Simulation summary

According to r2SCAN+rVV10, Au(111) on NbB(010) has an interface separation energy of 3.52 J m-2, a work of adhesion (limited to the metal's work of cohesion) of 2.45 J m-2, a θ_c of 0 ° and a film–substrate separation of 2.34 Å.
At the r2SCAN+rVV10 level, Nb(110) on PtSi(210) (MnP structure) (remark: this method failed its lab check) shows an interface separation energy of 3.66 J m-2, a work of adhesion (limited to the metal's work of cohesion) of 3.66 J m-2 and a θ_c of 61 °.
According to r2SCAN+rVV10, rhombohedral SmSI(0001) on top of trigonal ZrSe₂(0001) has a work of separation per unit area of 0.21 J m-2, a minimum atom–atom distance between film and substrate of 3.59 Å and an interface dipole barrier of -0.11 eV.
According to r2SCAN+rVV10, P-3m1 HfTe2(0001) on P63/mmc WSe2(0001) (remark: this method failed a lab check: work of separation) has a work of separation per unit area of 0.30 J m-2.
According to r2SCAN+rVV10, hexagonal Mg(0001) on top of tetragonal MnPt(101) has a work of separation per unit area of 2.45 J m-2, a minimum atom–atom distance between film and substrate of 2.57 Å and an interfacial contact potential of -1.12 eV.
At the r2SCAN+rVV10 level, cubic Y₂C₃(110) on top of orthorhombic PbBi₂S₄(001) (remark: this method failed a lab check: work of separation) shows a work of separation per unit area of 2.05 J m-2.
At the r2SCAN+rVV10 level, orthorhombic ZrPtGe(001) on top of cubic Ag(111) shows a work of separation per unit area of 2.37 J m-2, a minimum atom–atom distance between film and substrate of 2.62 Å and an interfacial contact potential of -0.01 eV.
According to r2SCAN+rVV10, Ni(001) on Ti-terminated Ti₂SC(0001) has an interface separation energy of 4.92 J m-2, a work of adhesion (limited to the metal's work of cohesion) of 4.92 J m-2, a θ_c of 46 ° and a film–substrate separation of 2.09 Å.